Simulation summary

With RPBE//r2SCAN+rVV10, we obtain for the reaction O-MoOCl3* + H2O + H2O → O-MoOCl2(OH)* + HCl + H2O (co-reactant's ligand exchange; following O-H* + MoOCl4 → O-MoOCl3* + HCl; the grafted Mo is bonded to one O of the surface) on α-cristobalite SiO2(101) with 4.9 single silanols per nm² (1.63 nm² cell) (remark: r2SCAN+rVV10 missed its lab check on barriers; a lower path may exist; no saddle was found) an activation barrier (from the adsorbed state) of 0.74 eV.

Calculations on the gas-phase reaction AlMe2(NEt2) → AlHMe2 + EtN=CHMe with transition-state theory on ωB97M(2)//PBE0-D3(BJ) (remark: not checked against measurements; the saddle lies below the separated products) yield a log10 of the high-pressure rate constant in s⁻¹ (200 °C) of -3.4, a log10 of the high-pressure rate constant in s⁻¹ (300 °C) of -0.5 and a log10 of the high-pressure rate constant in s⁻¹ (400 °C) of 1.6.

Calculations on the 180° domain wall on the (100) plane in tetragonal BaTiO$_3$ (at -2% biaxial strain across the polar axis) with r2SCAN (remark: not checked against measurements) yield a wall energy of 27.7 mJ/m², a barrier for the whole wall to move one step of 160.7 mJ/m² and a change in polarization across the wall of 104.0 μC/cm².

Calculations on an O atom (neighbours Ga at 1.81 Å (which has 3 O), Ga at 2.07 Å (5 O), In at 2.29 Å (6 O); 2.25 Å from the defect) at an O vacancy (charge +1; the missing O was bonded to 3 Ga; nearest metals Ga at 1.2 Å, Ga at 1.8 Å, Ga at 3.3 Å, Ga at 3.6 Å and Ga at 3.6 Å) in amorphous indium-gallium oxide (1:5 In:Ga) with r2SCAN (remark: a learned potential made the glass; this form is never the stable one in HSE06) yield a net s spin on the atom (in its PAW sphere) of 0.004 electrons and a net p spin on the atom (in its PAW sphere) of 0.047 electrons.

With RPBE, we obtain for hcp Ru (10$\bar{1}$2)[1$\bar{2}$10] symmetric tilt grain boundary containing Ti (one solute atom per 0.69 nm²) (remark: only its sign in r2SCAN was checked against measurements) a Rice-Wang change in the work of separation per solute atom (negative if embrittling) (solute at its most stable site on either fracture surface) of -0.06 eV.

With r2SCAN+rVV10, we obtain for the reaction Ru(EtCp)2 → C14H17Ru* + H* (by C-H scission; Ru(EtCp)2 = bis(ethylcyclopentadienyl)ruthenium) at a full inhibitor layer of diethyl sulfide (bound by Et2S → C4H9S* + ½ H2; 2.7 per nm²), less one molecule per cell, on bare (111) face of copper (1.48 nm² cell) (remark: the inhibitors move aside, over an unknown barrier) a reacting C-H distance at the transition state of 1.73 Å, a reacting H-Cu distance at the transition state of 1.61 Å and a reacting C-Cu distance at the transition state of 2.01 Å.

With scalar-relativistic r2SCAN, we obtain for a two-atom system of uncharged Sr and Xe in free space (lowest electronic state found, spin-unrestricted) a net number of unpaired spins (2.8 Å apart) of 0.00, a net number of unpaired spins (3 Å apart) of 0.00, a net number of unpaired spins (3.25 Å apart) of 0.00, a net number of unpaired spins (3.5 Å apart) of 0.00, a net number of unpaired spins (3.75 Å apart) of 0.00 and a net number of unpaired spins (4 Å apart) of 0.00.

With ωB97M-V//r2SCAN+rVV10, we obtain for the reaction O-H* + HfCp(NMe2)3 → O-Hf(C5H5)(NMe2)2* + HNMe2 (HfCp(NMe2)3 = (cyclopentadienyl)tris(dimethylamido)hafnium) on β-Si$_3$N$_4$(0001) surface with OH and NH densities of 6.0 and 6.0 nm⁻², respectively (1.50 nm² cell) (remark: not checked against measurements; the gaseous product is hardly bound there; the slab has a lower form) a reaction energy (from the separated reactants to the adsorbed products) of -1.70 eV.